Calculated properties

Task: estimate the r2SCAN result for ZrPt2Zn [Fm-3m].
Answer: calculated band gap 0.00 eV

Task: estimate the HSE12s+SOC result for CuPt4Al5 [P4/m].
Answer: calculated band gap 0.00 eV

Task: estimate the TPSS result for Cd2Hg2Se3S [C2] (remark: doubtful: the gap is so narrow that the bands may be crossed or inverted).
Answer: calculated band gap 0.07 eV

Task: estimate the HSE06+D3(BJ) result for 2H-SnS2 [P-3m1] (-0.8% uniaxial strain along [11-20]) (remark: doubtful: the k-points may have missed a band edge, or a crossing of bands).
Answer: calculated band gap 2.34 eV
Measurements on unstrained SnS2 (P-3m1) find a band gap of 2.17 eV.

Task: estimate the PBEsol result for Sr3CaRh4Sn4 [I4mm].
Answer: calculated band gap 0.00 eV

Q: What does DD-RSH-CAM give for Ag2ZnSiS2Se2 [C2]?
A: The calculated band gap is 2.22 eV.

Q: What does mBEEF give for SrMgAg5 [I-4m2]?
A: The calculated band gap is 0.00 eV.

Q: What does PBEsol give for YZn3InO6 [R3m]?
A: The calculated band gap is 0.80 eV.

Q: What does HSE06+D3(BJ) give for 2H-tungsten diselenide?
A: The calculated band gap is 1.49 eV.
Experiment gives WSe2 (P63/mmc) a band gap of 1.2 eV (n-type).

Q: What does LDA (VWN) give for ZrTiS4 [P2/m]?
A: The calculated band gap is 0.15 eV.

Task: estimate the HSE06 result for Mg2CdZn3Te6 [P3m1] (biaxially strained by +1.6% in the (0001) plane).
Answer: calculated band gap 2.01 eV

Q: What does HSE06 give for PbCdSe2 [R-3m] (under uniaxial strain of -1% in the [0001] direction)?
A: The calculated band gap is 0.97 eV.

Task: estimate the PBEsol result for Li2BaSrSb2 [P-3m1].
Answer: calculated band gap 0.47 eV

Q: What does r2SCAN give for Hf2Ir6C [Fm-3m]?
A: The calculated band gap is 0.00 eV.

Task: estimate the HSE06 result for Si2Te [Cmcm] (at 4 GPa).
Answer: calculated band gap 0.00 eV

Q: What does GW (G0W0 from r2SCAN) give for K2MgCdP2 [P-4m2] (constrained to the K2MgCdAs2 lattice)?
A: The calculated band gap is 1.67 eV.

Task: estimate the HSE03 result for Zr2CrN [R-3m].
Answer: calculated band gap 0.00 eV

Task: estimate the TM result for Si7Ge9 [P3m1].
Answer: calculated band gap 0.22 eV

Q: What does HISS give for Ti3Ir2NiGa2Al [Amm2]?
A: The calculated band gap is 0.00 eV.

Task: estimate the HSE06+D3 result for GaBr2I [C2/m] (at 2 GPa).
Answer: calculated band gap 3.78 eV

Q: What does r2SCAN+SOC give for SrAg2Cu [R3m]?
A: The calculated band gap is 0.00 eV.

Task: estimate the HISS result for CdZnSn2O6 [R3] (constrained to the CoZnSn2O6 lattice).
Answer: calculated band gap 4.68 eV

Task: estimate the HSE06 result for TaZrSi [I4/mmm].
Answer: calculated band gap 0.00 eV

Q: What does HSE06 give for ZnHg3S4 [P-43m]?
A: The calculated band gap is 0.86 eV.